Calculations on Hf substituting for Y (8-fold site) in Y3TaO7 (Cmcm) (1 in 12) with PBEsol yield a substitutional energy of 2.53 eV.

Calculations on the Cu_Cd defect in wurtzite cadmium selenide (on 1 of 18 sublattice sites) with r2SCAN yield a substitutional energy of 1.83 eV.